adsorbed CH3CH(CH3)OH → adsorbed CH3CH(CH2)OH + adsorbed H on Ir(111) bearing 2.5 Me-amd ligands per nm², 1.61 nm² cell, Me-amd: N,N'-dimethylacetamidinate | harmonic transition-state theory on r2SCAN+rVV10//rev-vdW-DF2 (remark: the same calculation in rev-vdW-DF2 missed its lab check on clean surfaces' barriers; may be too fast, as any rise to the separated fragments isn't counted) | log10 of the forward rate constant in s⁻¹ (200 °C) 3.2 | log10 of the forward rate constant in s⁻¹ (300 °C) 4.8 | log10 of the forward rate constant in s⁻¹ (400 °C) 5.8